Simulation summary

Calculations on a vacancy of Zr in HfZrO4 [Pc] (polar orthorhombic phase, Hf and Zr in alternate (001) planes, charge -1, spin 1/2, about C1 symmetry, nucleus: O with 2 Hf at 2.15 to 2.22 Å and 2 Zr at 2.16 to 2.32 Å, 2.48 Å from the atom with the most spin) with HSE (remark: the state is in doubt) yield an isotropic ¹⁷O hyperfine coupling a of -0.80 MHz, an axial ¹⁷O hyperfine coupling b (A∥ = a + 2b) of -3.92 MHz, a quadrupole coupling eQVzz/h of ¹⁷O of -1.12 MHz, a field-gradient asymmetry η of 0.53, a net spin on the atom (in its Voronoi cell) of 0.020 electrons and a net p spin on the atom (in its PAW sphere) of 0.017 electrons.
Calculations on a full inhibitor layer of CF3COOH (bound by CF3COOH → C2OF3* + O* + ½ H2) on clean tungsten (110) surface (supercell area 1.48 nm², surface density 3.4 molecules per nm²) with r²SCAN+rVV10 (remark: the first product reacted further) yield a mean length of the O-W bonds to the surface of 2.10 Å, a mean length of the C-W bonds to the surface of 2.27 Å, a mean Bader charge of a molecule's largest adsorbed fragment of -1.36 e and a change in the cell's dipole moment from the uninhibited surface (positive if its positive end points outward) of -0.84 e Å.
Calculations on H2 adsorbed on a full inhibitor layer of butanethiol (bound by BuSH + OH* → C4H9S* + H2O; 3.3 per nm²) on non-crystalline HfO2 with 6.7 surface OH groups per square nanometer (A = 1.19 nm² per cell) with r²SCAN+rVV10 (remark: one patch of a glass that a learned potential made) yield a change in the cell's dipole moment on adsorption (positive if its positive end points outward) of 0.04 e Å, a zero-point correction to the adsorption energy of 0.05 eV and a harmonic entropy of adsorption (250 °C, 1 bar) of -71 J/(mol K).
With ωB97X-D3(BJ), we obtain for the TS for gas-phase activation of HCl by RhCl(CO) via oxidative addition to form RhHCl2(CO) (on the triplet surface) a magnitude of the imaginary frequency of 696 cm-1, a total Hirshfeld charge on the first reactant's atoms of 0.13 e and a net spin population on the first reactant's atoms of 1.85.
Calculations on the gas-phase ion-pair formation e⁻ + Ti(OMe)2 → Ti(OMe)⁺ + OCH3⁻ + e⁻ with ωB97M-V//ωB97X-D3(BJ) (remark: not checked against measurements) yield a thermochemical threshold energy at 0 K of 9.46 eV.
With rev-vdW-DF2, we obtain for the reaction SiF2* → SiF* + F* on Ru(0001) a F-Si distance in the transition state (breaking bond) of 2.48 Å, a magnitude of the transition state's imaginary frequency (rigid slab) of 191 cm-1, a net Bader charge on the adsorbate in the transition state of -0.10 e and a zero-point correction to the forward barrier of -0.03 eV.
With RPBE on r²SCAN geometries, we obtain for substitutional Hf on the Al sublattice at an anti-phase boundary on (110) in cubic AlRu [Pm-3m] (1/2[1-11] translation, with the structure then moved off ideal parallel to the fault plane) (remark: not checked against measurements) a segregation energy (on the site nearest the fault plane, negative if bound) of -0.020 eV.
Calculations on the etch step (*Si)GeH2F + HF(g) → *SiH + GeH2F2(g) (HF breaking the last Ge-Si back bond) on Si(111), with one H on each top Si atom (1.15 nm² cell) with transition-state theory on HSE06-D3(BJ)//r²SCAN+rVV10 (remark: r2SCAN+rVV10 missed its lab check on barriers) yield a log10 of the rate of crossing the barrier in s⁻¹ (from the gas at 1 Torr, per free site, 25 °C) of -23.3, a log10 of the rate of crossing the barrier in s⁻¹ (from the gas at 1 Torr, per free site, 250 °C) of -12.2, a log10 of the rate of crossing the barrier in s⁻¹ (from the gas at 1 Torr, per free site, 600 °C) of -6.2, a log10 of the rate constant of crossing the barrier in s⁻¹ (from the adsorbed state, 25 °C) of -19.4, a log10 of the rate constant of crossing the barrier in s⁻¹ (from the adsorbed state, 250 °C) of -6.0 and a log10 of the rate constant of crossing the barrier in s⁻¹ (from the adsorbed state, 600 °C) of 1.2.
With CCSD(T)//ωB97X-D3(BJ), we obtain for the gas-phase conversion of MoO2Br2 to MoO2(NH2NH)Br via protonolysis by N2H4 with release of HBr (remark: the same calculation in ωB97M-V missed its lab check on transition metals' reaction enthalpies) a reaction enthalpy at 298 K of 19.9 kJ/mol.
With r²SCAN-D4/SMD//B3LYP-D4, we obtain for the aqueous-phase reaction between HCl and Ti(OH)3(OTiF(OH)2) producing TiFCl(OH)2 and Ti(OH)4 (in pure water, 1 M undissociated molecules, continuum solvation only) (remark: checked against only a few measurements) a Gibbs energy of reaction at 25 °C of -16.9 kJ/mol.
With r²SCAN+rVV10//rev-vdW-DF2, we obtain for ligand loss from Mo(N(CH3)2)4* to give Mo(N(CH3)2)3* and N(CH3)2* on silicon-terminated Mo3Si(110) (remark: the same calculation in rev-vdW-DF2 missed its lab check; no saddle was found on the path) an energy of the proposed path's top relative to the gas-phase reactant of -1.15 eV.
With PBEsol on HSE06 geometries, we obtain for interstitial O next to interstitial O in alpha-Al2O3 [R-3c] (charge -1, spin 1/2, about C1 symmetry, nucleus: Al with 7 O at 1.89 to 2.17 Å, 1.91 Å from the atom with the most spin) (remark: this charge is never the stable one; the isotropic part lacks core polarization) an isotropic ²⁷Al hyperfine coupling a of -26.6 MHz and an axial ²⁷Al hyperfine coupling b (A∥ = a + 2b) of 0.75 MHz.
With rev-vdW-DF2, we obtain for an ordered monolayer of the phosphonic acid C6H6F9O3P (R-PO(OH)2 → RPO3H* + ½ H2, R = 1H,1H,2H,2H-perfluorohexyl) on bare Mo(110) (2.86 molecules per nm², 1 per cell) (remark: this kind of calculation missed its lab check) a monolayer thickness (from the uncoated surface's top atom to the molecules', not counting H) of 9.3 Å.
Calculations on gaseous SiF3OCHO with ωB97X-D3(BJ) yield a dipole moment of 2.16 D.
Calculations on a Cl atom (bonded to B; accepting an H bond from N; one of 3 alike) of intact adsorbed BCl3 on NH2/NH-terminated β-Si3N4(0001) with 6.0 NH2 nm⁻² and 6.0 NH nm⁻² (θ = 0.67 nm⁻²) with r²SCAN on r²SCAN+rVV10 geometries yield a Bader charge of Cl (ground state) of -0.73 e, a Bader charge of Cl (with the core hole, counting its charge) of 0.03 e, an adsorbate's gain of Bader electrons with the core hole (which overstates the charge transfer) of 0.12 and a range of the initial-state Cl 2p3/2 shifts over the like atoms (highest less lowest) of 0.22 eV.
Calculations on an F atom (bonded to Si of the surface; one of 2 alike) of reacted F2 (split into 2 × F (on Si)) on bare CoSi2(111), ending in a Si-Co-Si trilayer (coverage 0.91 per nm²) with PBEsol ΔSCF on r²SCAN+rVV10 geometries (remark: its lab check passed, but had no case like this; other products may be lower) yield a core-level F 1s binding energy (from the Fermi level, calibrated to one measured line) of 684.85 eV.
With r²SCAN, we obtain for grain-boundary Ag in fcc Cu, S11 (332)[1-10] symmetric tilt boundary (site of lowest segregation energy, one solute atom per 1.20 nm²) a shortest Ag-Cu distance from the solute of 2.58 Å, a Bader charge of the Ag solute of -0.12 e and a Voronoi volume of the Ag solute of 13.9 Å³.
With HSE06 ΔSCF on r²SCAN geometries, we obtain for an O atom (neighbours Ga at 1.85 Å (which has 4 O), Ga at 1.92 Å (4 O), Ga at 1.99 Å (4 O); 2.22 Å from the defect) at an O vacancy (charge +2; the missing O was bonded to 4 Ga; nearest metals Ga at 1.9 Å, Ga at 2.1 Å, Ga at 2.2 Å, Ga at 2.4 Å and Ga at 3.6 Å) in Ga-Zn-O in the amorphous phase (Ga:Zn at. ratio 5:1) (remark: not checked against measurements; a learned potential made the glass; without the cell's charged background, about 0.2 eV higher per unit of positive charge) a core-level O 1s binding-energy shift (relative to its element's mean in the defect-free film) of 0.99 eV.
With r²SCAN+rVV10, we obtain for single Ir atom on freestanding GaS monolayer with one S vacancy in the top S layer (in the ground-state configuration) a height above the sheet's mid-plane of 0.62 Å, a Bader charge of Ir of -1.28 e, a Hirshfeld moment of Ir of 0.39 μB, a net spin moment of 1 μB and a shortest Ir-Ga distance of 2.35 Å.
With PBEsol ΔSCF on r²SCAN geometries, we obtain for N on C's site next to a vacancy of C in C [Fd-3m] (charge +1, atom: N with 3 C at 1.48 Å, part of the defect) (remark: such values missed their lab check) a core-level N 1s binding-energy shift (relative to N on C's site at charge +1) of -3.19 eV.
With r²SCAN-D4/SMD//B3LYP-D4, we obtain for Si–O bond cleavage in Si(OH)3-OSi(OH)3 (a cluster model of SiO2) by H2O2 in aqueous solution with the reagent's O–O bond left intact (explicit solvation by 3 further H2O, 1 mol dm⁻³ etchant, associative mechanism as an alternative to the lowest route found) (remark: this method missed its lab check) a Gibbs energy barrier at 25 °C (largest rise from the reactants or any minimum reached first) of 69.8 kJ/mol.
Calculations on the gas-phase silylation Co(CH2CHCH2)(CO)3 + SiH4 → Co(SiH3)(CO)3 + CH3CHCH2 with ωB97M-V//ωB97X-D3(BJ) yield a Eckart tunneling factor at the highest transition state (100 °C) of 1.5, a Eckart tunneling factor at the highest transition state (200 °C) of 1.3, a Eckart tunneling factor at the highest transition state (300 °C) of 1.2 and a Eckart tunneling factor at the highest transition state (400 °C) of 1.1.
Calculations on an O atom (in OH; bonded to H, and to C of the surface; donating an H bond to O) of reacted O3 (split into CH3O (with CH3 from the slab, with no bond to the surface) and O2 (on C and Si)) on CH3-functionalized a-SiO2 with 4.1 Si-CH3 sites per nm² (θ = 0.69 nm⁻²) with r²SCAN ΔSCF on r²SCAN+rVV10 geometries (remark: not checked against measurements; one small patch, and a learned potential made the glass; other products may be lower) yield a core-level O 1s binding-energy shift (relative to O bonded to O in gaseous O3) of -3.50 eV, an initial-state part of the O 1s shift (relative to O bonded to O in gaseous O3) of -2.87 eV and a final-state (screening) part of the O 1s shift (relative to O bonded to O in gaseous O3) of -0.63 eV.
With B2GP-PLYP-D3(BJ)//ωB97X-D3(BJ), we obtain for electron-impact ion-pair formation from gas-phase InHFCl giving InHCl⁺ and F⁻ (remark: not checked against measurements) a thermochemical threshold energy at 0 K of 8.77 eV.